Computed values

[r²SCAN] La2Zn6Ge3 (space group P-62m), dilute Ga solute (remark: it replaces Ge): enthalpy of solution at saturation = 0.09 eV, solute misfit volume = 1.0 Å³ per solute atom
[r²SCAN] Y3Rh (010) (space group Pnma), outermost layer Y, subsurface YRh: outward relaxation of surface Y atoms relative to the slab center = -0.17 Å
[HSE06] As2Se3 (space group P-1), selenium-on-arsenic antisite, site 2i at 0.39 0.69 0.67: (+/0) donor level above the valence band = 0.81 eV, (+/0) donor level below the conduction band = 1.09 eV, (0/−) acceptor level above the valence band = 0.92 eV, (0/−) acceptor level below the conduction band = 0.98 eV
[r2SCAN+rVV10] BaGe2S5 (space group Fd-3m), (100) surface, ending in S over 2 S (out of Ge2S2), half a plane of Ba, 2 Ge (out of Ge2S2) and 4 S: calculated energy gap at the surface = 1.68 eV
[r2SCAN with HSE06 band edges] cubic KY3F10, zirconium incorporated on the yttrium sublattice (remark: further charges may be stable): PL FWHM (300 K, hole capture, initial charge 0) = 0.77 eV
[r2SCAN with HSE06 band edges] SrAl2O4 (space group P2_1), magnesium incorporated on the aluminum sublattice, site 2a at 0.29 0.66 0.81: 0–0 transition energy for electron capture starting from charge state 0 = 4.56 eV, structural relaxation energy after a defect of charge 0 captures an electron = 1.10 eV, mean phonon energy ħω for electron capture at q = 0 = 61 meV, Huang–Rhys factor (lower bound) for electron capture in the 0 charge state = 17.9, classical barrier for nonradiative electron capture in the 0 charge state = 2.74 eV, emission maximum assuming radiative electron capture by a center of charge 0 = 3.46 eV
[r2SCAN with HSE06 band edges] LaHPo (space group P-6m2), interstitial Cu, in the growth that favours it most: E_form at the VBM (q = +2) = -0.79 eV, E_form at the VBM (q = +1) = -0.60 eV, E_form at the VBM (q = 0) = 1.61 eV
[r2SCAN+rVV10] Ba5Sb3F (space group I4/mcm), (001) surface, ending in half a plane of SbF over 2 Ba, from the bulk band edges: electron affinity (EA) = 2.80 eV
[r2SCAN+U] melilite-type Sr2MnGe2O7 (110), outermost layer half a layer of Mn, subsurface 2 O: γ_surf = 1.06 J m-2
[HSE06] TaIrSe4 (space group Pmn2_1): calculated electronic band gap of a single layer = 0.79 eV
[r²SCAN] Fe2Pt3 (space group Fdd2), (100) surface, ending in Pt over Fe: workfunction = 5.08 eV
[r²SCAN] CdBeS2 (001) (space group I-42d), outermost layer Be (out of CdBe), subsurface 2 S, from the bulk band edges: ionization potential = 6.29 eV
[HSE06] orthorhombic GeS2, sulfur-on-germanium antisite, site 16b at 0.12 0.11 0.27: (2+/0) transition level above the valence band = 1.34 eV, (2+/0) transition level below the conduction band = 2.19 eV, (0/−) acceptor level above the valence band = 2.43 eV, (0/−) acceptor level below the conduction band = 1.09 eV, (−/2−) double acceptor level above the valence band = 2.53 eV, (−/2−) double acceptor level below the conduction band = 0.99 eV
[r2SCAN+rVV10] BaAuSbTe3 (11-1) (space group P2_1/m), outermost layer Te, subsurface Ba: γ_surf = 0.41 J m-2
[r²SCAN] ZrTi2Ga4 (100) (space group I4/mmm), outermost layer 2 Ga, subsurface ZrTi2: outward relaxation of surface Ga atoms relative to the slab center = -0.02 Å
[r2SCAN with HSE06 band edges] wolframite-type MgMoO4, lithium incorporated on the magnesium sublattice, in the growth that favours it most: ΔHf (EF = E_VBM + Eg/2) = 0.94 eV